Simulation summary

1. BaSr₂Y (P4/mmm, No. 123): DFT (PBEsol) Debye temperature from elastic constants 143.1 K
2. SnGe₉ (R3m, No. 160): MACE-MPA-0 (machine-learned potential) elastic stiffness coefficient c44 31.00 GPa, VRH Poisson's ratio 0.281, Vickers hardness HV from an empirical formula 5.315 GPa, polycrystalline P-wave velocity 4.695 km s⁻¹, transverse elastic wave velocity in the polycrystal 2.592 km s⁻¹, Debye temperature from elastic constants 296.1 K
3. MoVTe₄ (P6̄m2, No. 187), ε_[11̄00] = -3%, uniaxial: GW (G0W0 from r2SCAN) (remark: doubtful: the gap is so narrow that the bands may be crossed or inverted) theoretical band gap Eg 0.1 eV
4. Cu2ZnZrSe4 (I-42m), +3% shear strain between [001] and [100]: HSE12 theoretical minimum vertical band gap 2.167 eV
5. rhombohedral bismuth ferrite (R3c, No. 161), biaxial ε∥ = -1%, (101̄0) plane: HSE06 hybrid DFT (remark: without LO-TO splitting) highest Γ-point phonon frequency 679 cm^-1; vs measured: unstrained BiFeO3 (R3c): highest zone-centre phonon 598.84 cm⁻¹ (E mode, highest Raman-active mode)
6. Al3PAs2 (P63mc): r2SCAN meta-GGA harmonic mean of the directional hole effective masses 0.357 mₑ
7. Ga₄AlN₅ (I4̄m2, No. 119): PET-MAD-S 1.6 (machine-learned potential) volume per atom 11 Å3/atom
8. Zr₂SiP₃ (P4̄m2, No. 115): MACE-MPA-0 (machine-learned potential) (remark: without LO-TO splitting) highest Γ-point phonon frequency 307 cm^-1
9. Cu2SnSiS4 (I-42m): SevenNet-l3i5 (machine-learned potential) volume per atom 20 Å3/atom
10. Si₄CGe₃ (Amm2, No. 38): PET-OMAD-S (machine-learned potential) (remark: without LO-TO splitting) highest Γ-point phonon frequency 651 cm^-1
11. In2Al5As6Bi (R3m): vdW-DF-cx near-Fermi-level density of states (DOS, window half-width ≈ 0.4 eV) 0.125 states/eV per atom
12. KInSe (Cmcm): PET-MAD-S 1.6 (machine-learned potential) volume per atom 31 Å3/atom
13. calcium hexafluorotitanate (Fm3̄m, No. 225): HSE06 hybrid DFT ΔEf -3.8 eV atom⁻¹
14. SnPbSi (P3m1, No. 156), keeping the SnGeSi lattice: SevenNet-l3i5 (machine-learned potential) (remark: without LO-TO splitting) highest Γ-point phonon frequency 526 cm^-1
15. MgTiZnGa (Pmmm, No. 47): AM05 volume per atom 16 Å3/atom
16. YHfIn₂ (P4/mmm, No. 123): r2SCAN meta-GGA near-Fermi-level density of states (DOS, window half-width ≈ 0.2 eV) 0.744 states/eV per atom, Fermi velocity averaged over the Fermi surface 3.756 10⁵ m/s, intraband plasma frequency ωp (isotropic average) 4.036 eV, Drude plasma frequency for light polarized in the basal plane 3.705 eV, Drude plasma frequency for light polarized along c 4.626 eV, product of resistivity and electron mean free path, averaged over directions 15.16 10⁻¹⁶ Ω m²
17. ScTiSi (P4/nmm, No. 129): r2SCAN meta-GGA crystal density 3.692 g/cm³, average nearest-neighbor distance ⟨dNN⟩ 2.728 angstrom, a-axis lattice constant 3.883 angstrom, c-axis lattice parameter 7.211 angstrom, mean distance between the scandium site and the 5 closest atoms 2.829 angstrom
18. Mg₂SiGeSe₆ (R3, No. 146): r2SCAN meta-GGA lowest Γ-point phonon frequency excluding acoustic modes (imaginary reported as negative) 94.80 cm^-1
19. 3R graphite (carbon), +1.12% shear deformation between [11̄00] and [112̄0]: GFN1-xTB (tight binding) (remark: without LO-TO splitting) highest Γ-point phonon frequency 1508 cm^-1; vs measured: unstrained C (diamond, Fd-3m): highest zone-centre phonon 1332 cm⁻¹ (single crystal, T2g, Raman)
20. TaSiP (P4/nmm, No. 129), keeping the TaSiAs lattice: rev-vdW-DF2 near-Fermi-level density of states (DOS, window half-width ≈ 0.2 eV) 0.263 states/eV per atom
21. RbYSTe (R3m, No. 160): r2SCAN meta-GGA harmonic mean of the directional hole effective masses 0.452 mₑ
22. Mg2Cu2AsP (Imma): HSE06 hybrid DFT theoretical band gap Eg 0.4 eV
23. CdZn₄Se₃Te₂ (R3m, No. 160): r2SCAN meta-GGA (remark: without LO-TO splitting) highest Γ-point phonon frequency 232 cm^-1
24. tricopper silicide (P4/mmm, No. 123): HSE06 hybrid DFT ΔEf 0.0 eV atom⁻¹; vs measured: Cu3Si (phase not stated): formation enthalpy -13.6 kJ/mol